DFT results

## atomic F on the Rh(110) surface, 1.6 F atoms/nm², most stable site
BEEF-vdW on rescaled rev-vdW-DF2 geometries results
remark: the same calculation in rev-vdW-DF2 missed its lab check on pure metals
binding energy of F with respect to gaseous HF less half a H2 molecule, negative if exothermic: -0.20 eV

## InP, hydrogen-vacancy pair (H_i–V_In), charge -1, spin 1/2, about Cs symmetry, nucleus: P with 4 In at 2.56 to 2.57 Å, 4.06 Å from the atom with the most spin, mean of 2 alike
PBEsol on HSE06 geometries results
atomic spin population (Voronoi partitioning): 0.048 electrons

## bare Ni(111) surface, surface Ni atom (bonded to 9 Ni, and to C of the adsorbate; 0.1 Å above the adsorbate-free surface's top heavy atom; one of 6 alike) beside reacted Mo(CO)6 (split into C5MoO5 (on Ni) and CO (on Ni)), adsorbate coverage of 1.20 per nm²
RPBE ΔSCF on r²SCAN+rVV10 geometries results
remark: its lab check passed, but had no case like this; its calibration, in a metal, may not carry over; other products may be lower; about the mean of a spin-split line
E_B(Ni 2p3/2) (E_F = 0, calibrated to one experimental line): 852.16 eV

## bond-breaking step that turns adsorbed CH3CCH into adsorbed CH3CC plus hydrogen adatom on Hf/N-terminated HfN(100)
r²SCAN+rVV10//rev-vdW-DF2 results
remark: not checked against measurements
reaction energy with each species adsorbed separately: -0.07 eV

## bare Al(111) surface, O atom (bonded to C, and to Al of the surface) of intact adsorbed hexafluoroacetylacetone (enol), adsorbate coverage of 0.91 per nm²
RPBE ΔSCF on r²SCAN+rVV10 geometries results
remark: not checked against measurements
core-level O 1s binding-energy shift (relative to O bonded to C in gaseous Hhfac, after adding the adsorbate-free surface's work function): -3.23 eV

## bare (110) face of AlAs, reaction H2S(g) → SH* + H* (dissociative adsorption; SH goes to the Al atom and H to the As atom) at two bonded surface atoms (bare Al and bare As), periodic cell with a 1.36 nm² cross section
r²SCAN+rVV10 results
remark: not checked against measurements
E_ads before reaction (negative = bound): -1.10 eV
ΔE from reactants at infinite separation to product: -1.29 eV

## beta-Ga2O3 (C2/m), sulfur-nitrogen pair (S_O–N_O), charge 0, spin 1/2, on the O site with 3 Ga at a mean 1.91 Å and the O site with 3 Ga at a mean 1.87 Å, about C1 symmetry, nucleus: O with 3 Ga at 1.85 to 1.97 Å, 2.64 Å from the atom with the most spin
HSE06 results
remark: this charge is never the stable one
¹⁷O isotropic hyperfine coupling constant: -22.2 MHz
anisotropic part b of the ¹⁷O hyperfine interaction (A∥ = a_iso + 2b): -10.4 MHz
¹⁷O quadrupolar coupling constant C_Q: 5.48 MHz
quadrupole asymmetry parameter: 0.05
atomic spin population (Voronoi partitioning): 0.058 electrons
local s-channel spin population (PAW-sphere projection): 0.003 electrons

## aqueous H2O2 etch step on an oxidized Hf nitride surface (cluster HfF3-NH2, Hf-N bond broken, O-O bond kept), 1 M etchant, 3 more waters treated explicitly, bond from the metal to the incoming group forms first
ωB97M-V/SMD//B3LYP-D4 results
remark: this method missed its lab check; the metal has fewer neighbors than in many solids, so may react far more easily than its film; the metal may hold too few waters; ωB97M-V's barriers on metals are below measured ones
overall free-energy barrier ΔG‡ (25 °C, largest climb from the reactants or any earlier minimum): 42.3 kJ/mol
log10(k_Eyring/s⁻¹) per bond at 25 °C with 1 mol/L etchant: 5.4

## planar-constrained hexagonal h-ZnO with 8.33% of the cations replaced by Be, epitaxial constraint: wurtzite-phase (0001), biaxial strain +1%, single quasirandom configuration, Zn44Be4O48
PBEsol results
remark: not checked against measurements
a lattice parameter: 3.214 angstrom
lattice constant c: 4.876 angstrom

## bare (110)-oriented GaP substrate, etch step *PH2 + *PH → *P + PH3(g) (PH3 forming from PH2 and a neighbouring PH; once the site has reacted with 3 HF), periodic slab with a lateral area of 1.25 nm²
r²SCAN+rVV10 results
remark: not checked against measurements; a better way to the gas may need less; the product's form varies between like surfaces
energy required to desorb the volatile reaction product: 1.41 eV

## boron atom adsorbed on the (110) surface of niobium, lowest-energy site at a coverage of 1.6 B/nm²
RPBE on rescaled rev-vdW-DF2 geometries results
remark: the same calculation in rev-vdW-DF2 missed its lab check on pure metals
adsorption energy of B relative to gas-phase BH3 − 3/2 H2 (negative = exothermic): -0.73 eV

## Ru(C2O4)3³⁻ (aq), octahedral, doublet, ligand bound by 6 carboxyl O; ligand, in any protonation state: oxalate
B3LYP-D4/C-PCM with no outer waters results
E_ZPE: 209.5 kJ/mol
CN_Ru: 6

## hydrogen interstitial close to the amorphous La2O3/amorphous SiO2 interface, 5.3 Å from interface 2 in a-La2O3, bonded to 1 O for q = +1 and to 3 La for q = -1
HSE06 results
remark: one site in one model
net magnetic moment (spin only) in charge state -1: 0.00 Bohr magnetons
H–La bond length, the shortest bond of the H atom, in charge state -1: 2.618 angstrom
intrinsic atomic orbital (IAO) partial charge of H in charge state -1: -0.33 e

## bilayer of a-Al2O3 on top of a-InGaZnO4, O atom (bonded to 1 Al at 1.80 Å, 1 Ga at 1.83 Å and 1 In at 2.14 Å; 2.6 Å from the defect's centre; 0.4 Å into the amorphous Al2O3 from the interface) at an O vacancy with added F (charge +1; 2.3 Å into the amorphous Al2O3 from the interface) in a stack
PBEsol ΔSCF on HSE06 geometries results
remark: atoms' shifts narrowly missed their lab check; one small model of the interface
O 1s chemical shift from the average binding energy in the bulk-like region of the amorphous Al2O3 in the absence of the defect: 0.20 eV
initial-state contribution to the O 1s core-level shift relative to the mean line position inside defect-free amorphous Al2O3: 0.82 eV
final-state relaxation component of the oxygen 1s photoemission shift from the average line inside the amorphous Al2O3 before the defect is introduced: -0.62 eV

## OH-terminated amorphous HfO2 (6.7 OH nm⁻²), surface O atom (bonded to 3 Hf, and to Hf of the adsorbate; 2.6 Å below the adsorbate-free surface's top heavy atom) beside the adsorbed product of the step O-H* + O-Hf(NEtMe)3* → (O)2Hf(NEtMe)2* + HNEtMe (earlier: Hf(NEtMe)4 binds at O-H and loses NEtMe as HNEtMe), adsorbate coverage of 0.84 per nm²
r²SCAN ΔSCF on r²SCAN+rVV10 geometries results
remark: its lab check passed, but had no case like this; one small patch, and a learned potential made the glass; the product may have lower forms
E_B(O 1s) (adsorbate-free surface E_vac = 0, calibrated to one experimental line): 534.87 eV
O 1s core-level shift with respect to the substrate line: 0.52 eV
O 1s BE shift from the substrate line (initial-state part only): 0.44 eV
final-state relaxation term in BE(O 1s) − BE(substrate O 1s): 0.08 eV

## α-cristobalite SiO2 (101) with a trimethylsiloxy grafting density of 2.4 nm⁻² and a surface OH density of 2.4 nm⁻², Cl atom (in Cl2OS; bonded to S; Cl-S 2.06 Å) of reacted SOCl2 (turned into CH3Cl2OS (with CH3 from the slab, on Si)), adsorbate coverage of 0.61 per nm²
HSE06 ΔSCF on r²SCAN+rVV10 geometries results
remark: its lab check passed, but had no case like this; one of several forms of this termination; other products may be lower; less sure, as electrons probably drifted into a level that the hole pulls down
E_B(Cl 2p3/2) (adsorbate-free surface E_vac = 0, calibrated to one experimental line): 205.02 eV

## the gas-phase protolysis GeCl3OH + H2O → GeCl2(OH)2 + HCl
transition-state theory with Eckart tunneling on ωB97M-V//ωB97X-D3(BJ) results
remark: this method missed its lab check on rates
log10 rate constant (cm3 molecule-1 s-1, 100 °C, high-P limit): -24.2
log10 rate constant (cm3 molecule-1 s-1, 200 °C, high-P limit): -22.1
log10 rate constant (cm3 molecule-1 s-1, 300 °C, high-P limit): -20.7
log10 rate constant (cm3 molecule-1 s-1, 400 °C, high-P limit): -19.7

## H-terminated Ge(001)-(2×1), reaction H* + H* → H2(g) (recombinative desorption) at neighbouring atoms of two dimers in one row (Ge-H and Sn-H), 2.56 nm² slab cell
transition-state theory on RPBE//r²SCAN+rVV10 results
remark: r2SCAN+rVV10 missed its lab check on barriers
log10 k (k in s⁻¹) at 300 °C: 3.8
log10 k (k in s⁻¹) at 400 °C: 5.2
log10 k (k in s⁻¹) at 500 °C: 6.2

## sphalerite-structure AlN:(Ca,Sn) with 4.17 at.% Ca and 4.17 at.% Sn relative to all cations, zero pressure, one Al44Ca2Sn2N48 SQS
r2SCAN results
remark: not checked against measurements
energy relative to the wurtzite phase: 61.2 meV per formula unit

## cubic Y2O3 (Ia-3), Si on Y's site next to a vacancy of O, charge +3, C1 symmetry, local vibrational mode: the highest of 4
HSE06 at r²SCAN's lattice results
remark: its lab check passed, but had no case like this
harmonic wavenumber: 824 1/cm

## Si2N2O (Cmc2_1), boron-aluminum pair (B_Si–Al_Si), charge -1, spin 1/2, about C1 symmetry, nucleus: N with 1 B at 1.62 Å, 1 Si at 1.77 Å and 1 Al at 1.90 Å, with the most spin
PBEsol on HSE06 geometries results
¹⁴N Fermi contact hyperfine constant: 16.8 MHz
nitrogen-14 anisotropic hyperfine parameter (A∥ − a)/2: 30.2 MHz
¹⁴N quadrupole coupling constant e²qQ/h: 3.35 MHz
atomic spin population (Voronoi partitioning): 0.648 electrons

## NiAl (Pm-3m), Fe substituting for Ni at the (112) antiphase boundary, rigid-body shift (1/2)[11-1]
PBEsol on r²SCAN geometries results
remark: not checked against measurements; this method finds another magnetic state
segregation energy at the site closest to the fault plane (negative = bound): 0.171 eV

## acac-covered Al-terminated Ni2Al3(10-11) surface, 1.21 nm² cell, acac: acetylacetonate
rev-vdW-DF2 results
remark: not checked against measurements; the surface itself rearranges; a forced packing, past saturation
average formation energy per adsorbate at a coverage of 5.0 nm⁻², relative to gas-phase CH4, H2O and H2: 4.30 eV

## polar orthorhombic (Pca21) Hf0.5Zr0.5O2 with Mg on 6.25% of the cation sites and compensating vacancies on 3.12% of the O sites, (111) film at -2% biaxial strain, one quasi-random Hf15Zr15Mg2O62 cell, single domain, axis 1 the long one and 3 along the polarization as counted from fluorite
PBEsol results
remark: not checked against measurements
piezoelectric stress coefficient e33: -1.20 C/m²
piezoelectric stress coefficient e31: -0.35 C/m²
piezoelectric stress coefficient e32: -1.22 C/m²
piezoelectric stress coefficient e15: 0.01 C/m²
piezoelectric stress coefficient e24: 0.79 C/m²